Simulation summary

Within DFT (r2SCAN), CrRu2 (C2/m) is found to have a magnetic moment of 0.00 μB/atom.
Within r2SCAN+rVV10, Bi₃CeK₄S₈ (R-3m, #166) is found to have a magnetic moment of 0.06 μB/atom.
Within DFT (r2SCAN), Pt₁₂MnTi₃ (P4/mmm, #123) is found to have a magnetic moment of 0.00 μB/atom.
Within DFT (r2SCAN), Sn₂Co₄ScGe₄ (I-42m, #121) is found to have a magnetic moment of 0.00 μB/atom.
Within r2SCAN+U, AuCrF6 (R-3) is found to have a magnetic moment of 0.12 μB/atom.
GaZnTi₆ (P4/mmm, #123) was studied in DFT (r2SCAN), where its magnetic moment equals 0.00 μB/atom.
MoTlOI₄ (C2, #5) was studied in r2SCAN+U+rVV10, where its magnetic moment equals 0.00 μB/atom.
Within DFT (r2SCAN), Sn₂Au₂PuBa (P-3m1, #164) is found to have a magnetic moment of 0.00 μB/atom.
CuPbP₂O₇ (P2₁/c, #14) was studied in DFT (r2SCAN), where its magnetic moment equals 0.00 μB/atom.
Within r2SCAN+U, Cu₆La₂Ba₄O₁₃ (Fmmm, #69) is found to have a magnetic moment of 0.00 μB/atom.
Within DFT (r2SCAN), AuLa₂Si₂ (C2/m, #12) is found to have a magnetic moment of 0.00 μB/atom.
Am₆TeO₁₂ (R-3, #148) was studied in DFT (r2SCAN), where its magnetic moment equals 1.89 μB/atom.